DFT results

At the DFT (LDA) level, AlCu$_2$Au (P4/mmm, #123) (lattice parameters set to PdCu$_2$Al values) shows a calculated electronic band gap of 0.0 eV.
At the DFT-PBEsol level, In$_2$AsB$_2$P$_5$ (I$\bar{4}$m2, #119) shows a cell volume per atom of 18 Å³/atom.